DFT-r2SCAN run on La-doped monoclinic Hf₀.₅Zr₀.₅O₂ (P21/c) with La on 18.8% of cation sites and charge-compensating vacancies on 4.69% of O sites, zero external stress, random alloy modelled by one Hf₁₃Zr₁₃La₆O₆₁ SQS (remark: not checked against measurements) finished: computed band gap (counting any defect levels) = 4.12 eV
LAK ΔSCF on r2SCAN geometries run on underdense amorphous InGaZnO₄ of density 5.24 g/cm³, O atom (neighbours Ga at 1.87 Å (which has 4 O), In at 2.02 Å (4 O), Zn at 2.17 Å (4 O); 1.84 Å from the defect) at an O vacancy (charge +2; the missing O was bonded to 1 In, 2 Ga and 1 Zn; nearest metals Ga at 1.9 Å, Ga at 2.0 Å, Zn at 2.1 Å, In at 2.5 Å and Zn at 3.7 Å) (remark: not checked against measurements; a learned potential made the glass; includes a lasting rearrangement of the glass; without the cell's charged background, about 0.2 eV higher per unit of positive charge) finished: core-level O 1s binding-energy shift (relative to its element's mean in the defect-free film) = -0.08 eV
HISS run on near-interface C dangling bond backed by three Si, SiO₂ on the polar faces of 4H-SiC, model 3, 4H-SiC(0001̄) C-face/SiO₂, interface no. 2, 0.9 Å on the semiconductor side (remark: one site in one model; one charge is only metastable; the same calculation in HSE06 failed its lab check) finished: transition level above valence band of 4H-SiC (+1/0) = -0.13 eV
DFT-PBEsol run on hydroxylated (0001) surface of α-Al₂O₃ at a bridging OH coverage of 15.3 nm⁻², band of the O-H stretch of OH bonded to two Al (the higher in wavenumber of 2 such; 2 modes per cell) at the reacting site before the step O-H* + HfCl4 → O-HfCl3* + HCl, lateral cell size 1.4 nm² finished: mean length of the stretching bonds = 0.968 Å
LAK on r2SCAN geometries run on amorphous phase of In-Ga-Zn-O with 4:2:3 cation stoichiometry, O atom (bonded to 1 In, 1 Ga and 2 Zn; 3.82 Å from the defect) at interstitial H (charge +1; as a hydroxyl; nearest metals Zn at 2.4 Å, Zn at 2.5 Å, Zn at 2.6 Å, In at 2.8 Å and In at 3.6 Å) (remark: such values missed their lab check; a learned potential made the glass; includes a lasting rearrangement of the glass) finished: quadrupole coupling C_Q of ¹⁷O = -1.25 MHz
optB88-vdW//rev-vdW-DF2 run on cyclo-CH₂CH₂CH₂CH₂CH₂CH₂CHCH_ads at the Ru(0001) surface (remark: the same calculation in rev-vdW-DF2 missed its lab check on binding energies) finished: harmonic free energy of adsorption at 10 Pa (200 °C) = -0.45 eV, harmonic free energy of adsorption at 10 Pa (300 °C) = -0.16 eV, harmonic free energy of adsorption at 10 Pa (400 °C) = 0.12 eV
DFT-r2SCAN run on monoclinic HfO₂ (space group P2₁/c), O-site C, at the O site with 4 Hf neighbors (average distance 2.20 Å), spin moment 1 μB in the -1 charge state and 0 μB in the -2 charge state (remark: one charge is never the lowest (negative U); the host also self-traps holes; such energies were too low in their lab check) finished: vertical emission energy if radiative (hole capture at charge -2) = 1.37 eV, vertical photoionization energy (hole release from charge -1) = 3.20 eV
rev-vdW-DF2 run on TiBr₄ on an otherwise clean Cu(111) surface, coverage 1.14 × 10¹⁴ cm⁻², molecular state finished: shortest bond from adsorbate Ti to surface Cu = 2.35 Å
PBEsol + Boltzmann transport with a constant mean free path run on TaNiP (space group Pnma), after r2SCAN structural relaxation, unit cell with b < a < c (remark: the same calculation in r2SCAN missed its lab check) finished: apparent carrier density from the size of the mean Hall coefficient at 295 K = 0.641 ×10²² cm⁻³, Hall mobility at 295 K per nm of mean free path = 2.42 cm²/(V s)
DFT-r2SCAN run on InP (F-43m) with Sn on 3.12% of the In sites (6.1×10²⁰ cm⁻³), periodic array of neutral dopants, at the undoped r2SCAN+rVV10 lattice, no spin-orbit coupling (remark: the same calculation in HSE06 missed its lab check) finished: computed change in the band gap on doping (between the host-like band edges) = -0.080 eV
r2SCAN+rVV10 run on isolated Cu adatom on W(110) with 25% Mg in the top layer (remark: not checked against measurements; the added element's arrangement is assumed) finished: hopping diffusion barrier in the easiest direction = 0.835 eV
RPBE//rev-vdW-DF2 run on reaction Ir(Me-amd)(CO)2* + O* → Ir(CO)2* + CH3NC(CH3)(O)NCH3* on Ir(111), Me-amd: N,N'-dimethylacetamidinate (remark: this method puts whole depositions too far uphill) finished: reaction energy (each species adsorbed separately) = 0.93 eV
DFT-PBEsol run on anatase TiO2 with 4 Sc for Ti and 4 Sb for Ti in 8 formula units, lowest arrangement found, stress-free, space group I-4m2 (remark: not checked against measurements) finished: lowest zone-center optical phonon (24-atom cell, no LO-TO splitting) = 58 cm-1, highest zone-center optical phonon (24-atom cell, no LO-TO splitting) = 775 cm-1
DFT-r2SCAN run on amorphous Ga₂O₃, 11 O atoms (those within 4 Å of the defect) at an O vacancy (charge +2; the missing O was bonded to 3 Ga; nearest metals Ga at 2.2 Å, Ga at 2.3 Å, Ga at 2.7 Å, Ga at 3.3 Å and Ga at 3.8 Å) (remark: not checked against measurements; a learned potential made the glass; without the cell's charged background, about 0.2 eV higher per unit of positive charge) finished: mean initial-state O 1s binding-energy shift (relative to the same atoms without the defect) = 0.46 eV
scalar-relativistic r2SCAN run on Kr–Zr pair (neutral atoms, isolated), lowest-lying state found, rV(r)/(Z_1Z_2) in atomic units (remark: not checked against measurements) finished: screening function (0.7 Å apart) = 0.0239, screening function (0.8 Å apart) = 0.0172, screening function (0.9 Å apart) = 0.0127
transition-state theory on HSE06-D3(BJ)//r2SCAN+rVV10 run on OH-terminated amorphous SiO₂ (4.1 OH nm⁻²), bis(tert-butylimido)bis(dimethylamido)molybdenum adsorbed on a full inhibitor layer of bis(dimethylamino)dimethylsilane (bound by SiMe2(NMe2)2 + H* → SiC4H12N* + C2H7N; 2.1 per nm²), lateral cell area: 1.45 nm² (remark: not checked against measurements; one patch of a glass that a learned potential made; the slab has a lower form; with estimated vibrations) finished: log10 of the rate constant of molecular desorption in s⁻¹ (150 °C) = 10.7, log10 of the rate constant of molecular desorption in s⁻¹ (250 °C) = 12.5
DFT-HSE06 run on normal spinel MgAl₂O₄, Al-site Fe, each chemical potential set to the energy per atom of the pure element (remark: a hybrid suits this metal reservoir poorly; not checked against measurements) finished: formation energy with Fermi level in mid gap = 3.81 eV, most stable charge with Fermi level in mid gap = 0.00 e, formation energy with Fermi level at valence band top (charge +2) = 1.84 eV, formation energy with Fermi level at valence band top (charge +1) = 2.30 eV, formation energy with Fermi level at valence band top (charge 0) = 3.81 eV, formation energy with Fermi level at valence band top (charge -1) = 8.10 eV
r2SCAN molecular dynamics run on (2×1)-reconstructed Si(100) surface with each dimer bearing one H and one OH, the latter always on the same side of the row, and then 3.4 × 10¹⁴ cm⁻² of Cl put in place of OH, recoil ejection of SiCl from the surface, SiCl group with 3 Si–Si bonds to the solid and its Si at 1.95 Å below the outermost atom, launched as a whole with 10.19 eV along the outward normal, 1.18 nm² surface cell, T = 0 K, single trajectory finished: magnetic moment within the SiCl's atomic spheres (at 109.17 fs) = 0.17 μB, magnetic moment within the SiCl's atomic spheres (at 139.97 fs) = 0.28 μB
ωB97M-V//ωB97X-D3(BJ) run on dissociation of InOI⁻ into InO and I⁻ in the gas phase (remark: not checked against measurements) finished: dissociation energy at 0 K = 1.21 eV
r2SCAN + spin-orbit coupling run on CoAs₂ (space group Pnnm), r2SCAN-relaxed structure, c < a < b finished: mean Fermi velocity = 4.66 ×10⁵ m/s
ωB97M-V/C-PCM//B3LYP-D4 run on ZrF₃–OZr(OH)₃ + H2O (aqueous Zr–O cleavage, ZrO₂ cluster model), hydrolysis in pure water, 3 additional explicit water molecules (remark: this method missed its lab check; the metal has fewer neighbors than in many solids, so may react far more easily than its film; the metal may hold too few waters; ωB97M-V's barriers on metals are below measured ones; forms with a further bridge, which can be much lower, were left out) finished: Gibbs energy barrier at 25 °C (largest rise from the reactants or any minimum reached first) = 51.0 kJ/mol, log10 of the Eyring rate per bond in s⁻¹ (25 °C, in pure water) = 3.9
ωB97M-V/SMD//B3LYP-D4 with no outer waters run on aqueous-phase [Cr(OH)₄(H₂O)₂]−, octahedral structure, 2S + 1 = 4 finished: intrinsic atomic orbital charge on Cr = 1.49 e, mean intrinsic atomic orbital charge per hydroxide ligand = -0.68 e, mean intrinsic atomic orbital charge per water ligand = 0.11 e, intrinsic atomic orbital charge on the most positive H = 0.427 e, spin population on Cr = 2.89
r2SCAN-D4//ωB97X-D3(BJ) run on gaseous SiH3(iPr), name: isopropylsilane (remark: not checked against measurements) finished: vertical ionization energy = 9.98 eV, adiabatic ionization energy = 9.02 eV
ωB97X-D3(BJ) run on reactant-side complex (gas-phase ligand exchange, SiH₃N(CH₃)₂ + BCl₃ → SiH₂ClN(CH₃)₂ + BHCl₂), multiplicity = 1 finished: entropy at 298 K and 1 bar relative to the separated reactants = -192.3 J/(mol K), N-B distance (additional bond between the two reactants) = 1.62 Å, N-B Mayer bond order (additional bond between the two reactants) = 0.81, total Hirshfeld charge on the first reactant's atoms = 0.34 e
r2SCAN on an unrelaxed geometry taken from a crystal run on gaseous Co(C6H12N3S2)3 (C6H12N3S2 has SMILES CN(C)C(=S)N=C([S-])N(C)C), from the crystal with space group Pca21, 4 formula units per primitive cell finished: energy of the S = 1 state relative to the S = 0 state = 123 kJ/mol, energy of the S = 2 state relative to the S = 0 state = 211 kJ/mol
binary-encounter-Bethe (BEB) theory on Hartree-Fock orbitals with an ωB97M-V threshold run on gaseous Ga(AsH3), name: (arsine)gallium (remark: not checked against measurements) finished: total electron-impact ionization cross section at 8 eV = 1.24 Å², total electron-impact ionization cross section at 10 eV = 2.13 Å², total electron-impact ionization cross section at 12 eV = 3.09 Å², total electron-impact ionization cross section at 15 eV = 4.42 Å², total electron-impact ionization cross section at 20 eV = 6.60 Å², total electron-impact ionization cross section at 30 eV = 8.83 Å²
a mean-field microkinetic model on optB88-vdW//rev-vdW-DF2 (worse than guessing on published processes) run on thermal atomic layer deposition of IrSi from sequential Ir(CH₂CHCH₂)₃ and Si₂H₆ pulses on the silicon-terminated IrSi(011) surface (lattice parameters b < a < c), doses: 10 Pa for 2 s then 100 Pa for 10 s, with 5 s purges (remark: this model missed its lab check; growth from the precursor alone may be false; the model has no sink for the precursor's carbon, so any that stays limits growth; self-limited growth, off the film's composition, with solid SiC favoured) finished: net Ir growth per cycle (200 °C) = 1.5 atoms/nm², net Si growth per cycle (200 °C) = 2.4 atoms/nm²
r2SCAN on r2SCAN+rVV10 geometries run on Mo(110)-(2×1) with 0.5 ML of O in threefold hollow sites, surface Mo atom (bonded to 2 O and 10 Mo, and to O of the adsorbate; 1.1 Å below the adsorbate-free surface's top heavy atom) beside the adsorbed product of the step H2O → OH* + H* (H2O dissociates at a bond to H), coverage = 0.89/nm2 (remark: the product may have lower forms) finished: Bader charge of Mo (ground state) = 0.80 e, Bader charge of Mo (with the core hole, counting its charge) = 0.35 e
PBE0-D3(BJ) run on gaseous CF4 finished: C-F distance (centre to ligand) = 1.318 Å, intrinsic atomic orbital charge on the central C = 1.14 e, Bader charge on the central C = 2.59 e
detailed balance with unit sticking on RPBE//rev-vdW-DF2 run on HCN adsorbate on the silicon-terminated (112) face of tetragonal-phase WSi₂ (remark: the same calculation in rev-vdW-DF2 missed its lab check on binding energies; the surface itself rearranges) finished: log10 of the desorption rate constant in s⁻¹ (200 °C) = 9.3, log10 of the desorption rate constant in s⁻¹ (300 °C) = 10.8, log10 of the desorption rate constant in s⁻¹ (400 °C) = 11.7
r2SCAN+rVV10 run on a 6-atom In cluster on bare ZrN(100), lowest heaped or upright form (remark: the program warned about an electronic state) finished: shortest In-In distance within the cluster = 2.90 Å, shortest distance to a surface N atom = 2.39 Å, net Bader charge on the cluster = -0.95 e, net Hirshfeld spin moment on the cluster = 0.0 μB, adhesion energy against the free cluster frozen in this shape (positive if bound) = 8.57 eV
ωB97M-V//PBE0-D3(BJ) run on gas-phase reaction InMe2(NMe2) → InMe2 + NMe2 (remark: not checked against measurements) finished: bond dissociation enthalpy at 298 K = 264.9 kJ/mol, Gibbs energy of reaction at 298 K and 1 bar = 208 kJ/mol, Gibbs energy of reaction at 500 K and 1 bar = 169 kJ/mol, Gibbs energy of reaction at 700 K and 1 bar = 130 kJ/mol